Computed values

According to r2SCAN+rVV10, H2 adsorbed on Cu(111) (clean surface) (0.88 nm² cell) has a shortest H–Cu distance between the molecule and the surface (H in the molecule, Cu in the surface) of 2.99 Å and a total Bader charge of the adsorbed molecule of -0.01 e.

According to r2SCAN+rVV10, bis(cyclopentadienyl)cobalt adsorbed on Cu₂O(100) with 5.6 bridging OH/nm² (model of native copper oxide) (1.43 nm² cell) has a shortest H–Cu distance between the molecule and the surface (H in the molecule, Cu in the surface) of 2.49 Å, a maximum relative elongation of the molecule's Co–C bonds on adsorption of 3 % and a total Bader charge of the adsorbed molecule of 0.00 e.